amorphous InGaZnO4 of low density (4.75 g/cm³), In atom (with a share of the trapped electrons; neighbours O at 2.12 and 2.19 Å; nearest metal In at 3.39 Å; 3.6 Å from the defect) at interstitial H (charge -1; as a hydroxyl; nearest metals Zn at 2.5 Å, In at 2.7 Å, In at 2.7 Å, Ga at 2.9 Å and Ga at 3.6 Å)
functional: LAK on r²SCAN geometries
remark: such values missed their lab check, which had only other elements; a learned potential made the glass; it may ionize in a larger cell; metals trap two of the electrons, and in HSE06 such forms are almost never as stable as charge +1
quadrupole coupling C_Q of ¹¹⁵In: 425 MHz
field-gradient asymmetry η: 0.66